Computed values

TASK run on RbKNa4H6 in C2/m finished: electron band mass = 0.76 m₀